Calculated properties

| crystal | symmetry | system | theory | result |
|---|---|---|---|---|
| stannite-type Cu2SiTe4Zn | - | - | AMSET without the carriers' screening of phonons (r2SCAN's bands fitted to HSE06's, with spin-orbit coupling) | relative contribution of polar optical phonons to hole scattering in the pure crystal at 600 K 90 %; best-to-worst-axis S²σ ratio at 600 K from AMSET, at the hole concentration that maximises the best-axis S²σ 1.0; p-type PF_max (AMSET, best axis, 600 K) 30.4 μW/(cm K²); p-type conductivity at p = 10¹⁹ cm⁻³ and 600 K (AMSET) 140 S/cm; μ_h (p = 10¹⁹ cm⁻³, 600 K, AMSET) 88 cm²/Vs |
| Bi3ScS6 | R-3 | (10-10) surface | r2SCAN | E_surf 0.3 J/m² |
| 2H delafossite copper aluminum dioxide | - | - | r2SCAN | average sound velocity v_m 4.49 km/s; maximum speed of sound in any direction 10.79 km/s; min. single-crystal sound speed (all directions) 2.86 km/s; characteristic acoustic impedance of the polycrystalline material 39.7 MRayl; Cahill minimum thermal conductivity κ_min at room temperature 1.45 W/(m·K) |
| CaF6Ge | Fm-3m | - | r2SCAN | magnetic moment 0.0 Bohr magnetons per atom |